Computed values

crystal & symmetry & functional & calculated band gap Eg [eV] & experiment \\
\hline
rhombohedral TiGeO3 & R-3 & r2SCANh & 1.9 & - \\
orthorhombic BaSrPb & Pnma & r2SCAN & 0.3 & - \\
Li2Sr8O(O2)8 & I4/mmm & HSE06 & 4.9 & - \\
cubic thallium arsenic selenide & P213 & HSE06 & 1.6 & Tl3AsSe3 (R3m): band gap = 1.3 eV \\